{"formula": "adlayer of PtCp on Si-terminated PtSi(011) (axes b < a < c)", "case": "in-plane cell area 1.58 nm²", "xc": "RPBE//rev-vdW-DF2", "remark": "not checked against measurements", "mean formation energy per adsorbate (0.6 per nm², against Pt(s), CH4(g) and H2(g)) [eV]": 5.93, "mean formation energy per adsorbate (1.9 per nm², against Pt(s), CH4(g) and H2(g)) [eV]": 6.20, "mean formation energy per adsorbate (2.5 per nm², against Pt(s), CH4(g) and H2(g)) [eV]": 6.26, "mean formation energy per adsorbate (3.2 per nm², against Pt(s), CH4(g) and H2(g)) [eV]": 6.31, "mean formation energy per adsorbate (5.1 per nm², against Pt(s), CH4(g) and H2(g)) [eV]": 7.07}